{"compound": "lanthanum orthochromite (LaCrO3)", "space_group": "R-3c, rhombohedral", "system": "substitutional Ba impurity at the La site, 1 in 8", "method": "r2SCAN meta-GGA", "remark": "doubtful", "total magnetic moment per cell [μB]": 0.000, "highest spin magnetic moment among all atomic sites [μB]": 2.661}
{"compound": "scheelite-type strontium molybdate(VI)", "system": "substitutional Ga impurity at the Mo site, 1 in 4", "method": "r2SCAN meta-GGA", "total magnetic moment per cell [μB]": 3, "highest spin magnetic moment among all atomic sites [μB]": 0.624}
{"compound": "K2NiF4-type dibarium stannate", "system": "substitutional Ge impurity at the O site (next to 1 Sn), 1 in 20", "method": "BEEF-vdW", "total magnetic moment per cell [μB]": 2, "highest spin magnetic moment among all atomic sites [μB]": 0.668}
{"compound": "SrBi2O4", "space_group": "C2/m", "system": "Pd substituting for Bi (site 2 of 2), 25% Pd", "method": "TASK", "total magnetic moment per cell [μB]": 0.999, "highest spin magnetic moment among all atomic sites [μB]": 0.386}
{"compound": "NaCaCrH6", "space_group": "F-43m", "system": "Zn substituting for Cr, 1 in 4", "method": "rVV10+SOC", "total magnetic moment per cell [μB]": 9.999, "highest spin magnetic moment among all atomic sites [μB]": 2.759, "maximum on-site orbital magnetic moment (absolute value) [μB]": 0.013}
{"compound": "In2Al2PAs3", "space_group": "Amm2", "system": "Sn substituting for As (site 1 of 2), 1 in 12", "method": "TASK", "total magnetic moment per cell [μB]": 0.926, "highest spin magnetic moment among all atomic sites [μB]": 0.219}
{"compound": "delafossite ScCuO2", "space_group": "R-3m", "system": "As substituting for O, 12.5% As", "method": "LDA+U", "total magnetic moment per cell [μB]": 1, "highest spin magnetic moment among all atomic sites [μB]": 0.311}
{"compound": "chalcopyrite AgInSe2", "space_group": "I-42d", "system": "As substituting for Se, 1 in 20", "method": "DFT-LDA", "remark": "doubtful", "total magnetic moment per cell [μB]": 0.230, "highest spin magnetic moment among all atomic sites [μB]": 0.028}
{"compound": "zinc-blende GaSb", "space_group": "F-43m", "system": "Na substituting for Ga, 1 in 16", "method": "HSE06 hybrid DFT", "remark": "doubtful", "total magnetic moment per cell [μB]": 0.250, "highest spin magnetic moment among all atomic sites [μB]": 0.026}
{"compound": "Ru2Ir9Co", "space_group": "P4/mmm, tetragonal", "system": "substitutional Rh impurity at the Co site, 1 in 4", "method": "vdW-DF2", "remark": "doubtful", "total magnetic moment per cell [μB]": 1.117, "highest spin magnetic moment among all atomic sites [μB]": 0.565}
{"compound": "Cd3Zn4O7", "space_group": "Cm, monoclinic", "system": "substitutional Cu impurity at the Zn site (site 3 of 4), 1 in 12", "method": "r2SCAN meta-GGA", "total magnetic moment per cell [μB]": 1.08, "highest spin magnetic moment among all atomic sites [μB]": 0.662}
{"compound": "Mg6NiO8", "space_group": "Fm-3m, cubic", "system": "neutral Mg vacancy, 30-atom cell", "method": "r2SCAN meta-GGA", "total magnetic moment per cell [μB]": 2, "highest spin magnetic moment among all atomic sites [μB]": 0.291}
{"compound": "Na5NpO6", "space_group": "C2/m", "system": "Cl substituting for O (site 1 of 2), 1 in 18", "method": "DFT (PBEsol)", "total magnetic moment per cell [μB]": 1, "highest spin magnetic moment among all atomic sites [μB]": 0.700}
{"compound": "Tl2MnCl2Br4", "space_group": "I4/mmm", "system": "neutral Br vacancy, 36-atom cell", "method": "HSE06 hybrid DFT", "total magnetic moment per cell [μB]": 13, "highest spin magnetic moment among all atomic sites [μB]": 3.908, "calculated HOMO-LUMO energy gap ΔE_HL [eV]": 0.843}
{"compound": "MnNiF6", "space_group": "R-3, rhombohedral", "system": "neutral Ni vacancy, 32-atom cell", "method": "DFT (PBEsol)", "remark": "doubtful: the moment doesn't fit the electron count, so bands are partly filled on this k-mesh", "total magnetic moment per cell [μB]": 17.12, "highest spin magnetic moment among all atomic sites [μB]": 2.575}
{"compound": "Li6CuB4O10", "space_group": "P1, triclinic", "system": "neutral Cu on the B site (site 2 of 4), 42-atom cell", "method": "BEEF-vdW", "total magnetic moment per cell [μB]": 2, "highest spin magnetic moment among all atomic sites [μB]": 0.599}
{"compound": "CoAl2TeO8", "space_group": "Cmmm, orthorhombic", "system": "neutral O vacancy (next to 2 Al and 1 Te), 24-atom cell", "method": "r2SCAN meta-GGA", "remark": "doubtful", "total magnetic moment per cell [μB]": 7.999, "highest spin magnetic moment among all atomic sites [μB]": 3.032}
{"compound": "Fr2MoOCl5", "space_group": "I4mm", "system": "neutral Mo interstitial, 36-atom cell", "method": "DFT (PBEsol)", "total magnetic moment per cell [μB]": 6, "highest spin magnetic moment among all atomic sites [μB]": 1.462}
{"compound": "Ca4BiTe2Br", "space_group": "I4/mmm, tetragonal", "system": "substitutional Sb impurity at the Te site, 1 in 10", "method": "DFT (PBEsol)", "remark": "doubtful", "total magnetic moment per cell [μB]": 0.142, "highest spin magnetic moment among all atomic sites [μB]": 0.023}
{"compound": "KAgZrF6", "space_group": "P312, trigonal", "system": "neutral interstitial K, 27-atom cell", "method": "OFR2", "total magnetic moment per cell [μB]": 1, "highest spin magnetic moment among all atomic sites [μB]": 0.201}
{"compound": "K3NiO2", "space_group": "P42/mnm", "system": "neutral K vacancy (12-fold site), 24-atom cell", "method": "AM05", "total magnetic moment per cell [μB]": 5, "highest spin magnetic moment among all atomic sites [μB]": 0.922}
{"compound": "CaMnGe2O7", "space_group": "C2, monoclinic", "system": "substitutional Cl impurity at the O site (site 2 of 4), 1 in 21", "method": "PBEsol+U", "total magnetic moment per cell [μB]": 10, "highest spin magnetic moment among all atomic sites [μB]": 3.816}
{"compound": "magnesium orthogermanate (Mg2GeO4)", "space_group": "Fddd, orthorhombic", "system": "neutral Ge vacancy, 28-atom cell", "method": "TPSS", "total magnetic moment per cell [μB]": 4, "highest spin magnetic moment among all atomic sites [μB]": 0.755}
{"compound": "alpha-PbO2-type tin(IV) oxide", "system": "substitutional Mn impurity at the Sn site, 25% Mn", "method": "r2SCAN+rVV10", "total magnetic moment per cell [μB]": 3, "highest spin magnetic moment among all atomic sites [μB]": 2.814}